First-principles data

We ran r2SCAN on YNi3Ga2 in P6/mmm and found that its mean Y Bader volume is 15.1 Å3, its mean Ni Bader volume is 14.4 Å3 and its mean Ga Bader volume is 14.9 Å3.

When SrMgZn in P4/nmm is calculated with r2SCAN, the mean Sr Bader volume is 24.1 Å3, the mean Mg Bader volume is 11.9 Å3 and the mean Zn Bader volume is 48.2 Å3.

We ran r2SCAN on NaBaNiH3 in P6_3/mmc and found that its mean Na Bader volume is 9.3 Å3, its mean Ba Bader volume is 27.3 Å3, its mean Ni Bader volume is 17.8 Å3 and its mean H Bader volume is 10.7 Å3.

We ran r2SCAN on Mg8Pt4B in Fd-3m and found that its mean Mg Bader volume is 6.9 Å3, its mean Pt Bader volume is 41.7 Å3 and its mean B Bader volume is 7.6 Å3.

We ran r²SCAN+rVV10 on Ta2NbMoS8 in Pmm2 and found that its mean Ta Bader volume is 12.3 Å3, its mean Nb Bader volume is 12.4 Å3, its mean Mo Bader volume is 13.1 Å3 and its mean S Bader volume is 22.8 Å3.

When MnAu5Al2 in Pbam is calculated with r2SCAN, the mean Mn Bader volume is 10.5 Å3, the mean Au Bader volume is 21.4 Å3 and the mean Al Bader volume is 7.5 Å3.

We ran r²SCAN+rVV10 on AuSe6Cl2 in P-1 and found that its mean Au Bader volume is 22.3 Å3, its mean Se Bader volume is 26.4 Å3 and its mean Cl Bader volume is 28.0 Å3.

When CaGaTeO6 in P-31c is calculated with r2SCAN, the mean Ca Bader volume is 12.1 Å3, the mean Ga Bader volume is 7.0 Å3, the mean Te Bader volume is 8.4 Å3 and the mean O Bader volume is 14.5 Å3.

When Ca3YZn4 in P4/mmm is calculated with r2SCAN, the mean Ca Bader volume is 15.4 Å3, the mean Y Bader volume is 17.9 Å3 and the mean Zn Bader volume is 31.8 Å3.

We ran r²SCAN+rVV10 on NaCdSe in P-1 and found that its mean Na Bader volume is 10.0 Å3, its mean Cd Bader volume is 26.4 Å3 and its mean Se Bader volume is 36.8 Å3.

When Y7MnBr12 in R-3 is calculated with r²SCAN+rVV10, the mean Y Bader volume is 16.7 Å3, the mean Mn Bader volume is 35.2 Å3 and the mean Br Bader volume is 38.1 Å3.

When LaCuP2 in Fmm2 is calculated with r2SCAN, the mean La Bader volume is 20.6 Å3, the mean Cu Bader volume is 12.1 Å3 and the mean P Bader volume is 21.9 Å3.

We ran r2SCAN on K3OsO4(OH)2 in P2_1/m and found that its mean K Bader volume is 19.7 Å3, its mean Os Bader volume is 9.9 Å3, its mean O Bader volume is 16.4 Å3 and its mean H Bader volume is 2.3 Å3.

We ran r2SCAN on TiCr5 in Cmmm and found that its mean Ti Bader volume is 10.8 Å3 and its mean Cr Bader volume is 14.2 Å3.

When Na2SrAg2As2 in R-3m is calculated with r2SCAN, the mean Na Bader volume is 9.8 Å3, the mean Sr Bader volume is 19.7 Å3, the mean Ag Bader volume is 26.7 Å3 and the mean As Bader volume is 34.0 Å3.

When La3SnO6 in R-3 is calculated with r2SCAN, the mean La Bader volume is 20.1 Å3, the mean Sn Bader volume is 16.2 Å3 and the mean O Bader volume is 16.4 Å3.

We ran r2SCAN on Pd5Ge3 in C2/c and found that its mean Pd Bader volume is 16.3 Å3 and its mean Ge Bader volume is 14.0 Å3.

When MnNiP4 in P2/m is calculated with r2SCAN, the mean Mn Bader volume is 9.3 Å3, the mean Ni Bader volume is 10.2 Å3 and the mean P Bader volume is 14.8 Å3.

We ran r2SCAN on Au3Cd5 in I4/mcm and found that its mean Au Bader volume is 22.9 Å3 and its mean Cd Bader volume is 17.9 Å3.

We ran r2SCAN on BaMg2Zn in R3m and found that its mean Ba Bader volume is 36.1 Å3, its mean Mg Bader volume is 18.5 Å3 and its mean Zn Bader volume is 52.2 Å3.

We ran r2SCAN on Ba2IrAgZn6 in Fm-3m and found that its mean Ba Bader volume is 28.7 Å3, its mean Ir Bader volume is 26.6 Å3, its mean Ag Bader volume is 23.6 Å3 and its mean Zn Bader volume is 21.7 Å3.

When YSc3 in Imm2 is calculated with r2SCAN, the mean Y Bader volume is 26.1 Å3 and the mean Sc Bader volume is 25.9 Å3.

When Pr7SiBr12 in R-3 is calculated with r²SCAN+rVV10, the mean Pr Bader volume is 22.4 Å3, the mean Si Bader volume is 33.3 Å3 and the mean Br Bader volume is 39.1 Å3.

We ran r2SCAN on KTaMoO6 in P3 and found that its mean K Bader volume is 20.6 Å3, its mean Ta Bader volume is 9.6 Å3, its mean Mo Bader volume is 8.8 Å3 and its mean O Bader volume is 16.5 Å3.

When Li8Bi2PdO10 in C2/m is calculated with r2SCAN, the mean Li Bader volume is 3.1 Å3, the mean Bi Bader volume is 12.3 Å3, the mean Pd Bader volume is 20.2 Å3 and the mean O Bader volume is 14.7 Å3.

We ran r2SCAN on AgBiPdS3 in P2_12_12_1 and found that its mean Ag Bader volume is 20.0 Å3, its mean Bi Bader volume is 24.1 Å3, its mean Pd Bader volume is 18.9 Å3 and its mean S Bader volume is 23.1 Å3.

When Yb2Zn(SO4)2(TeO3)2 in P-1 is calculated with r2SCAN, the mean Yb Bader volume is 12.2 Å3, the mean Zn Bader volume is 8.5 Å3, the mean Te Bader volume is 20.6 Å3, the mean S Bader volume is 3.5 Å3 and the mean O Bader volume is 15.5 Å3.

We ran r²SCAN+rVV10 on C17H15BrO in C2 and found that its mean C Bader volume is 10.2 Å3, its mean H Bader volume is 6.6 Å3, its mean O Bader volume is 17.8 Å3 and its mean Br Bader volume is 35.6 Å3.

We ran r2SCAN on ordered Hf0.5Zr0.5PdSn in Pm and found that its mean Hf Bader volume is 15.5 Å3, its mean Zr Bader volume is 15.5 Å3, its mean Pd Bader volume is 23.2 Å3 and its mean Sn Bader volume is 25.0 Å3.

When Sc4MgAg3 in Pmmm is calculated with r2SCAN, the mean Sc Bader volume is 13.3 Å3, the mean Mg Bader volume is 12.1 Å3 and the mean Ag Bader volume is 31.6 Å3.

We ran r2SCAN on AlF3 in P4/nmm and found that its mean Al Bader volume is 3.0 Å3 and its mean F Bader volume is 14.0 Å3.

When Mn2AsO6 in P321 is calculated with r²SCAN+U, the mean Mn Bader volume is 7.3 Å3, the mean As Bader volume is 5.7 Å3 and the mean O Bader volume is 11.1 Å3.